First-principles data

Within DFT-r2SCAN, BaAuZn2 (R3m) is found to have a shortest Au–Zn distance of 2.62 angstrom, a nearest-neighbour Zn–Zn distance of 2.65 angstrom and a shortest Ba–Zn distance of 3.30 angstrom.
Within DFT-r2SCAN, Ni2Pt3Au (P4/mmm, tetragonal) is found to have a modulus of elasticity in shear of 67.2 GPa, an elastic modulus of 183 GPa, a Poisson's ratio (μ) of 0.36, a density of 17.5 g/cc, a bulk modulus of 218 GPa and a universal elastic anisotropy (AU) of 0.39.